compound & system & theory & result \\
\hline
cyclo[C(CH$_{3}$)(SiI)CHCHCHCH]* on Si-terminated PtSi(011) (lattice axes b < a < c) & - & rev-vdW-DF2 & shortest bond from adsorbate Si to surface Pt 2.40 Å; shortest bond from adsorbate I to surface Si 2.75 Å; shortest bond from adsorbate C to surface Si 1.95 Å; longest C-C bond length within the adsorbate 1.58 Å; C-Si bond length within the adsorbate 1.95 Å; Si-I bond length within the adsorbate 2.74 Å \\
SiH3NMe2 adsorbate on the bare Pt(111) surface & coverage 0.94 per nm², reacted: split into SiC2H6N (on Pt) and 3 × H (on Pt), 3 Si-H bonds opened & vdW-DF2 & shortest bond from adsorbate Si to surface Pt 2.31 Å \\